HISS run on hydrogen interstitial near the interface between monoclinic ZrO2(001) and amorphous SiO2, distance to interface 1 = 0.1 Å, in a-SiO2, CN(O) = 1 at q = +1, CN(Si) = 1 and CN(Zr) = 1 at q = -1 (remark: one site in one model; shallow levels aren't counted) finished: favoured charge state with the Fermi level at the valence band edge of monoclinic ZrO2 = 1 e, q_stable (E_F at CBM of m-ZrO2) = -1 e